Computed values

| compound | space group | case | theory | remark | result |
|---|---|---|---|---|---|
| gas-phase dissociative electron attachment e⁻ + InMe(NEtMe) → In(NEtMe) + CH3⁻ | - | - | B2GP-PLYP-D3(BJ)//ωB97X-D3(BJ) | not checked against measurements | thermochemical threshold energy at 0 K 0.72 eV |
| alpha-quartz SiO2 | P3_221, no. 154 | Ir substitutional on Si (IrSi), total magnetic moment 2 μB for q = -1 and 1 μB for q = -2 | DFT-HSE06 | from an extrapolated curve; such barriers missed their lab check, and real ones can be far lower | classical capture barrier from the configuration-coordinate curves (electron capture at charge -1) 0.01 eV |
| 4H-SiC | - | Pt interstitial (Pt(i)), total magnetic moment 1 μB for q = -1 and 0 μB for q = -2 | DFT-r2SCAN | such energies were too low in their lab check | vertical photoionization energy (electron release from charge -2) 0.51 eV; vertical emission energy if radiative (hole capture at charge -2) 2.09 eV |
| a-InGaZnO4 model prepared by cooling at 3 K/ps | - | Ga atom (bonded to 4 O; 3.71 Å from the defect) at interstitial H (charge -1; as H on metal; nearest metals Ga at 1.7 Å, Zn at 1.8 Å, Ga at 2.5 Å, In at 2.9 Å and In at 3.2 Å) | LAK on r2SCAN geometries | such values missed their lab check; a learned potential made the glass; usually not the lowest form at this charge; the sign means little, as η is near 1 | quadrupole coupling C_Q of ⁷¹Ga 13.3 MHz |
| SiH2(NEt2)2 adsorbed on bare monoclinic HfO2(-111) | - | not dissociated, surface concentration 0.57E14 cm-2 | r2SCAN+rVV10 | - | shortest bond from adsorbate N to surface Hf 2.46 Å; shortest bond from adsorbate H to surface Hf 2.08 Å; shortest bond from adsorbate Si to surface O 1.72 Å; largest change in Si-N bond length on adsorption 0.124 Å; largest change in Si-H bond length on adsorption 0.107 Å; largest change in C-N bond length on adsorption 0.046 Å |
| Ti_Ru defect 0.7 Å below the Ru(10-10) surface | - | - | rev-vdW-DF2 | - | height of Ti above the clean surface's top atoms -0.65 Å; displacement of Ti from the lattice site 0.04 Å; distance from Ti to the nearest Ru 2.64 Å; Bader charge of Ti 1.23 e; largest displacement of a host atom 0.06 Å |
| 180° ferroelectric domain wall lying in the (10-10) plane of wurtzite Al0.926Ca0.037Si0.037N | - | zigzag inversion domain boundary (IDB*), single random configuration of 216 sites | r2SCAN+rVV10 | - | mean bond length of Al (inside a domain) 1.894 Å; mean bond length of Ca (inside a domain) 2.208 Å; mean bond length of Si (inside a domain) 1.780 Å; mean bond length of Al (at the wall) 1.889 Å; mean bond length of Ca (at the wall) 2.221 Å; mean bond length of Si (at the wall) 1.774 Å |
| (CH3)3CNH/Al3Ta(110) (Al-terminated) | - | - | optB88-vdW//rev-vdW-DF2 | the same calculation in rev-vdW-DF2 missed its lab check | formation energy (against CH4(g), NH3(g) and H2(g)) 1.15 eV |